Simulation summary

Formula & Space group & Method & Calculated band gap [eV] \\
\hline
As₂Pd₄Sb₂Zr₃ & I4̄2m, No. 121 & rMGGAC & 0.5 \\